mBEEF predicts that CsAcS2(11-20) (space group R3m) (4.4 Å thick) has an E_vac − E_CBM of 1.83 eV.
mTASK predicts that a nanosheet of silicon ditelluride (space group P2_1/c) (1 layer thick) has an E_vac − E_CBM of 2.75 eV.